First-principles data

| Formula | Case | Method | Remark | Result |
|---|---|---|---|---|
| bare Cu₂O (111) substrate | N atom (bonded to O of the surface) of reacted NF3 (split into NO (with O from the slab, with no bond to the surface) and 3 × F (on Cu)), θ = 0.81 nm⁻² | HSE06 ΔSCF on r2SCAN+rVV10 geometries | its lab check passed, but had no case like this; another termination may be more stable; the surface is metastable, as it has a lower form; includes a rearrangement of the slab; other products may be lower; less sure, as electrons probably drifted into a level that the hole pulls down; functionals disagree widely | core-level N 1s binding energy (from the vacuum level of the adsorbate-free surface, calibrated to one measured line) 408.35 eV |
| (0001)-oriented α-Al₂O₃ with its surface hydroxylated to 15.3 bridging OH per nm² | N atom (in C10H24N3W; bonded to C and W; accepting an H bond from O; one of 2 alike) of the adsorbed product of the step O-H* + W(NtBu)2(NMe2)2 → O-W(NtBu)2(NMe2)* + HNMe2, θ = 0.73 nm⁻² | PBEsol ΔSCF on r2SCAN+rVV10 geometries | its lab check passed, but had no case like this; the product may have lower forms | core-level N 1s binding energy (from the vacuum level of the adsorbate-free surface, calibrated to one measured line) 400.67 eV |
| amorphous SiO₂ surface with OH at an areal density of 4.1 nm⁻² | N atom (in C2H6NZr; bonded to 2 C and Zr) of the adsorbed product of the step O-H* + (O)2Zr(NMe2)2* → (O)3Zr(NMe2)* + HNMe2 (earlier: Zr(NMe2)4 binds at O-H and loses NMe2 as HNMe2, then the grafted group loses NMe2 as HNMe2 to another O-H), θ = 0.69 nm⁻² | HSE06 ΔSCF on r2SCAN+rVV10 geometries | its lab check passed, but had no case like this; one small patch, and a learned potential made the glass; the surface is metastable, as it has a lower form; the product may have lower forms | core-level N 1s binding energy (from the vacuum level of the adsorbate-free surface, calibrated to one measured line) 403.94 eV |
| nitrided SiO₂ film on a 4H-SiC(112̄0) substrate | N atom (bonded to 1 H at 1.03 Å and 3 Si at 1.84 to 1.90 Å; bonded to the added H; 0.8 Å into the 4H-SiC from the interface) at interstitial H (charge +1; 0.1 Å into the amorphous SiO2 from the interface) in a stack | HSE06 ΔSCF | atoms' shifts narrowly missed their lab check; one small model of the interface | core-level N 1s binding energy (from the valence band maximum of 4H-SiC, calibrated to one measured line) 398.99 eV |
| NH/TiN(111) (1 ML, bulk-continuation N sites) | surface N atom (bonded to 3 Ti, and to Ti of the adsorbate; 0.1 Å above the adsorbate-free surface's top heavy atom) beside the adsorbed product of the step N-H* + TiF4 → N-TiF3* + HF, θ = 1.08 nm⁻² | r2SCAN ΔSCF on r2SCAN+rVV10 geometries | its lab check passed, but had no case like this; an idealized termination; the product may have lower forms | core-level N 1s binding energy (from the Fermi level, calibrated to one measured line) 396.51 eV; core-level N 1s binding-energy shift (relative to the substrate's own line) -0.71 eV; initial-state part of the N 1s shift (relative to the substrate's own line) -0.97 eV; final-state (screening) part of the N 1s shift (relative to the substrate's own line) 0.26 eV |
| Si₀.₅Ge₀.₅(100)-2×1 with 1 ML of Cl (one on every dimer atom) | N atom (in N2, which has no bond to the surface; bonded to N; one of 2 alike) of reacted N2O (split into N2 (with no bond to the surface) and O (on Si)), θ = 0.82 nm⁻² | PBEsol ΔSCF on r2SCAN+rVV10 geometries | one random arrangement of the alloy; other products may be lower; less sure, as electrons probably drifted into a level that the hole pulls down; a charge-transfer final state, so the main line may lie higher | core-level N 1s binding energy (from the vacuum level of the adsorbate-free surface, calibrated to one measured line) 406.80 eV |
| hydroxylated monoclinic HfO₂(001) surface (7.6 bridging OH/nm²) | N atom (bonded to 2 C and Hf; one of 2 alike) of intact adsorbed Hf(NMe2)4, θ = 0.95 nm⁻² | r2SCAN ΔSCF on r2SCAN+rVV10 geometries | its lab check passed, but had no case like this; at best metastable, as a reacted form is lower | core-level N 1s binding energy (from the vacuum level of the adsorbate-free surface, calibrated to one measured line) 402.66 eV |
| hydroxylated monoclinic ZrO₂(1̄11) surface (4.5 bridging OH/nm²) | N atom (bonded to 3 Si, and to Zr of the surface) of intact adsorbed trisilylamine, θ = 0.75 nm⁻² | r2SCAN ΔSCF on r2SCAN+rVV10 geometries | its lab check passed, but had no case like this | core-level N 1s binding energy (from the vacuum level of the adsorbate-free surface, calibrated to one measured line) 402.05 eV |
| Ru(0001) slab with H adatoms in threefold fcc sites at full monolayer coverage | N atom (in C16H41HfN4, which has no bond to the surface; bonded to H, 2 C and Hf) of reacted Hf(NEt2)4 (turned into C16H41HfN4 (with H from the slab, with no bond to the surface)), θ = 0.63 nm⁻² | PBEsol ΔSCF on r2SCAN+rVV10 geometries | its lab check passed, but had no case like this; other products may be lower; the hole is probably overscreened in this small cell | core-level N 1s binding energy (from the Fermi level, calibrated to one measured line) 400.75 eV |
| bare Ir(111) | N atom (in C4H12N2Si; bonded to 2 C and Si) of reacted SiH2(NMe2)2 (split into C4H12N2Si (on Ir) and 2 × H (on Ir)), coverage 0.98 per nm² | r2SCAN ΔSCF on r2SCAN+rVV10 geometries | its lab check passed, but had no case like this; other products may be lower | core-level N 1s binding energy (from the Fermi level, calibrated to one measured line) 398.17 eV |
| clean β-Ga₂O₃(010) slab | N atom (bonded to 2 C, and to Ga of the surface) of intact adsorbed pyridine, θ = 0.73 nm⁻² | r2SCAN ΔSCF on r2SCAN+rVV10 geometries | its lab check passed, but had no case like this; the surface is metastable, as it has a lower form; less sure, as electrons probably drifted into a level that the hole pulls down | core-level N 1s binding energy (from the vacuum level of the adsorbate-free surface, calibrated to one measured line) 406.24 eV |
| (NH₂ + H)/GaN(101̄0) (one Ga-NH₂ bond per top Ga, one N-H bond per top N) | surface N atom (bonded to H and Ga, and to Hf of the adsorbate; level with the adsorbate-free surface's top heavy atom) beside the adsorbed product of the step N-H* + Hf(NMe2)4 → N-Hf(NMe2)3* + HNMe2, θ = 1.01 nm⁻² | PBEsol ΔSCF on r2SCAN+rVV10 geometries | its lab check passed, but had no case like this; the product may have lower forms | core-level N 1s binding energy (from the vacuum level of the adsorbate-free surface, calibrated to one measured line) 400.49 eV; core-level N 1s binding-energy shift (relative to the substrate's own line) -0.75 eV |
| bare AlN (101̄0) substrate | surface N atom (bonded to 3 Al, and to Ge of the adsorbate; level with the adsorbate-free surface's top heavy atom) beside reacted GeH4 (split into GeH3 (on N) and H (on Al)), θ = 1.08 nm⁻² | PBEsol ΔSCF on r2SCAN+rVV10 geometries | its lab check passed, but had no case like this; other products may be lower | core-level N 1s binding energy (from the vacuum level of the adsorbate-free surface, calibrated to one measured line) 402.24 eV; core-level N 1s binding-energy shift (relative to the substrate's own line) 0.89 eV |
| monoclinic HfO2(001) between TaN(001) electrodes | N atom (bonded to 1 Ta at 1.97 Å and 2 Hf at 2.02 to 2.08 Å; 0.2 Å from the defect's centre; 1.9 Å into the monoclinic HfO2(001) from the electrode's outer plane) at an O vacancy (2.0 Å into the monoclinic HfO2(001) from the electrode's outer plane) in a stack | LAK ΔSCF on r2SCAN geometries | atoms' shifts narrowly missed their lab check; one small model of the interface; the stack has a lower, rebuilt form; atoms move off their sites | core-level N 1s binding energy (from the Fermi level, calibrated to one measured line) 396.56 eV; core-level N 1s binding-energy shift (relative to the mean line inside the electrode without the defect) -1.07 eV |
| bare InP (110) substrate | N atom (in NH2; bonded to 2 H, and to In of the surface) of the adsorbed product of the step NH3 → NH2* + H* (NH3 dissociates at a bond to H), θ = 0.68 nm⁻² | HSE06 ΔSCF on r2SCAN+rVV10 geometries | its lab check passed, but had no case like this; the product may have lower forms | core-level N 1s binding energy (from the vacuum level of the adsorbate-free surface, calibrated to one measured line) 401.48 eV |
| pristine (101) facet of anatase TiO₂ | N atom (bonded to 2 C and Si) of intact adsorbed SiH(NMe2)3, θ = 0.86 nm⁻² | r2SCAN ΔSCF on r2SCAN+rVV10 geometries | its lab check passed, but had no case like this; at best metastable, as a reacted form is lower | core-level N 1s binding energy (from the vacuum level of the adsorbate-free surface, calibrated to one measured line) 404.37 eV |
| bare cubic TaN(100), distorted | surface N atom (bonded to 4 Ta, and to Si of the adsorbate; 0.3 Å above the adsorbate-free surface's top heavy atom) beside intact adsorbed SiH2Cl2, coverage 0.65 per nm² | r2SCAN ΔSCF on r2SCAN+rVV10 geometries | its lab check passed, but had no case like this; the thin slab distorts; the surface is metastable, as it has a lower form; the slab is probably too thin, so it may be 0.4 eV off; at best metastable, as a reacted form is lower | core-level N 1s binding energy (from the Fermi level, calibrated to one measured line) 398.31 eV; core-level N 1s binding-energy shift (relative to the substrate's own line) -0.11 eV; initial-state part of the N 1s shift (relative to the substrate's own line) -0.48 eV; final-state (screening) part of the N 1s shift (relative to the substrate's own line) 0.37 eV |
| β-Si3N4(10-10) with 4.5 NH2 and 4.5 NH per nm² | surface N atom (bonded to 2 H and Si, and to Zr of the adsorbate; donating an H bond to N; level with the adsorbate-free surface's top heavy atom; one of 2 alike) beside intact adsorbed ZrCl4, coverage 0.76 per nm² | HSE06 ΔSCF on r2SCAN+rVV10 geometries | its lab check passed, but had no case like this | core-level N 1s binding energy (from the vacuum level of the adsorbate-free surface, calibrated to one measured line) 402.80 eV; core-level N 1s binding-energy shift (relative to the substrate's own line) 1.40 eV |
| clean Pt(111) | N atom (in N2; bonded to N) of reacted N2O (split into N2 (on Pt) and O (on Pt)), θ = 0.94 nm⁻² | RPBE ΔSCF on r2SCAN+rVV10 geometries | other products may be lower | core-level N 1s binding energy (from the Fermi level, calibrated to one measured line) 399.24 eV |
| clean wz-ZnO(101̄0) surface | N atom (in C6H18N3Sn; bonded to 2 C and Sn, and to Zn of the surface; one of 2 alike) of the adsorbed product of the step Sn(NMe2)4 → Sn(NMe2)3* + NMe2*, θ = 0.75 nm⁻² | r2SCAN ΔSCF on r2SCAN+rVV10 geometries | its lab check passed, but had no case like this; the product may have lower forms | core-level N 1s binding energy (from the vacuum level of the adsorbate-free surface, calibrated to one measured line) 404.04 eV |
| amorphous Ta₂O₅ surface with OH at an areal density of 4.7 nm⁻² | N atom (in C4H13N2OTi; bonded to 2 C and Ti, and to Ta of the surface) of the adsorbed product of the step O-Ti(NMe2)3* + H2O → O-Ti(NMe2)2(OH)* + HNMe2 (earlier: Ti(NMe2)4 binds at O-H and loses NMe2 as HNMe2), θ = 0.79 nm⁻² | PBEsol ΔSCF on r2SCAN+rVV10 geometries | its lab check passed, but had no case like this; one small patch, and a learned potential made the glass; the surface is metastable, as it has a lower form; the product may have lower forms | core-level N 1s binding energy (from the vacuum level of the adsorbate-free surface, calibrated to one measured line) 402.72 eV |
| hydroxylated hexagonal La₂O₃(0001) (10.0 OH/nm²) | N atom (in C7H12NOZr; bonded to 2 C and Zr; accepting an H bond from O) of the adsorbed product of the step O-Zr(C5H5)(NMe2)2* + H2O → O-Zr(C5H5)(NMe2)(OH)* + HNMe2 (earlier: ZrCp(NMe2)3 binds at O-H and loses NMe2 as HNMe2), θ = 0.83 nm⁻² | PBEsol ΔSCF on r2SCAN+rVV10 geometries | its lab check passed, but had no case like this; one of several forms of this termination; the surface is metastable, as it has a lower form; the product may have lower forms; a little less sure, as it converged slowly | core-level N 1s binding energy (from the vacuum level of the adsorbate-free surface, calibrated to one measured line) 401.07 eV |
| Mo(110)/a-SiO₂/Mo(110) stack with 1.8 extra O atoms per nm² | added N atom (bonded to 1 Si at 1.74 Å and 3 Mo at 2.14 Å; 1.5 Å outside the electrode's outer plane) at N on O's site (1.5 Å outside the electrode's outer plane) in a stack | r2SCAN ΔSCF | atoms' shifts narrowly missed their lab check; one small model of the interface; the stack has a lower, rebuilt form; the oxide's binding energies are probably too high | core-level N 1s binding energy (from the Fermi level, calibrated to one measured line) 397.03 eV |
| nitrogen-containing SiO₂ on the (001) surface of silicon | N atom (bonded to 3 Si at 1.73 to 1.83 Å; 3.2 Å from the defect's centre; 0.3 Å into the amorphous SiO2 from the interface) at a Si dangling bond (backed by three Si) with N in place of the Si (charge 0; 1.8 Å into the Si from the interface) in a stack | r2SCAN ΔSCF on HSE06 geometries | atoms' shifts narrowly missed their lab check; one small model of the interface | core-level N 1s binding energy (from the valence band maximum of Si, calibrated to one measured line) 397.76 eV |